First-principles data

[PBEsol] MgCu2Sr2O2Se2 (space group I4/mmm): volume per atom = 16.4 Å³/atom